Simulation summary

* NiCoO(PO4) in C2/c: a study of an altermagnet's splitting in HSE06 (with r2SCAN's k-mesh correction) (remark: from a coarse k-mesh) HSE06 mean altermagnetic band splitting 0.075 eV
* shandite-type Ni3Tl2S2: GGA-PBEsol V/N 16.6 Å^3/atom
* cubic Ir2MnAl in Pm-3m: r²SCAN V/N 13.7 Å^3/atom
* HgMn4Te4 in I4/mmm: r2SCAN+rVV10 V/N 29.0 Å^3/atom